| compound | symmetry | case | functional | remark | result |
|---|---|---|---|---|---|
| Sc3HfN4 | Cmmm, #65 | -2% strain applied along the [001] axis | PBEsol | - | density of states within about 0.2 eV of the Fermi energy 0.138 states/eV per atom; strain energy 6.396 meV/atom; stress along the uniaxial loading direction (positive for tension) -8.963 GPa |
| La2SiO5 | C2/c, #15 | -1.5% biaxial strain parallel to (001) | r2SCAN | - | electron band mass 0.81 m0 |
| Sc3Cu4 | I4/mmm | -1.6% biaxial strain in the (001) plane | SevenNet-0 (machine-learned potential) | - | strain energy 2.005 meV/atom; average in-plane stress (σxx + σyy)/2 (tensile > 0) -1.272 GPa |
| Ta8Nb3 | C2/m, #12 | - | SevenNet-l3i5 (machine-learned potential) | - | cell volume per atom 18.3 A^3/atom |
| MgCdSe2 | Amm2, #38 | +0.5% biaxial strain parallel to (100) | HSE06 | - | cell volume per atom 29.4 A^3/atom |
| Ga2Bi2Te5 | P-3m1 | - | TM | doubtful: it includes the strain energy of another functional's geometry | formation energy from the elements -0.21 eV/atom |
| C10H24Cu2N4O8 | P-1 | at 8 GPa | HSE12s | not the ground state | highest spin moment of any atom 0.786 μB |
| In5AlP2As4 | P4mm, #99 | - | MS-B86bl | - | calculated band gap 0.00 eV |
| Cs2NaSbO4 | I-4, #82 | - | HSE06 | - | length of lattice vector a 6.441 Å; c-axis lattice parameter 8.538 Å; ρ 4.449 g cm⁻³; mean nearest-neighbour (NN) spacing 2.245 Å; shortest O–neighbor distance in the first coordination shell 1.888 Å; maximum first-shell bond length around oxygen 1.888 Å |
| LiSb3O8 | P21/c | - | DD-r2SCANH | - | calculated band gap 4.30 eV |
| Cr7Ga3 | C2/m, #12 | +4.5% strain applied along the [010] axis | TASK | - | net magnetic moment μ 1.87 μ_B/atom |
| CuNCO | P21/m, #11 | - | GLLB-SC | - | calculated direct gap Eg,dir 5.411 eV |
| MnZnSc4Se8 | F-43m, #216 | - | B3LYP | - | calculated band gap 1.57 eV |
| C4H6N6O3 | C2/c, #15 | under 4 GPa | rVV10 | - | calculated direct gap Eg,dir 2.059 eV |
| CdMg2Zn2SeTe4 | Cm | - | r2SCAN | - | cell volume per atom 30.5 A^3/atom |
| PdCrSe4 | P2/m, #10 | ↑↓↑↓ spin stacking of (010) planes | HSE06 | - | net magnetic moment μ 0.00 μ_B/atom |
| ScPtAuCu | Pmmm | on the lattice of ScPtNiCu | PBEsol | - | polycrystalline transverse sound velocity 2.141 km/s; Debye temperature (elastic) 301.0 K |
| Cr5Co | Cmmm, #65 | - | PBEsol | doubtful | length of lattice vector a 3.961 Å; length of lattice vector b 11.87 Å; c-axis lattice parameter 2.840 Å; ρ 7.928 g cm⁻³; mean nearest-neighbour (NN) spacing 2.422 Å |
| MoS3 | P63, #173 | - | PBE0 | - | calculated band gap 1.52 eV |
| Mg2Sn2P3Sb | C2, #5 | - | HSE06 | - | calculated band gap 1.51 eV |
| Ba2ZnAl | Imm2, #44 | -1.5% biaxial strain parallel to (100) | optB88-vdW | - | average in-plane stress (σxx + σyy)/2 (tensile > 0) -0.943 GPa |
| Ga7P4Sb3 | R3m | +1.5% biaxial strain in the (11-20) plane | PBEsol | - | strain energy 4.370 meV/atom; average in-plane stress (σxx + σyy)/2 (tensile > 0) 2.020 GPa |
| Sr2SH2 | P-3m1, #164 | sheared by +2.25% between the [1-100] and [0001] axes | WC | - | absorption edge at α = 10 μm⁻¹ 3.124 eV; 589 nm reflectivity 15.38 %; real part of the complex refractive index at 589 nm 2.291; imaginary part of the refractive index at 589 nm 0.000; real part of the complex refractive index at 193 nm 2.013; imaginary part of the refractive index at 193 nm 1.505 |
| CoNiAl2 | Pmma | -1% biaxial strain in the (010) plane | r2SCAN | - | cell volume per atom 11.4 A^3/atom |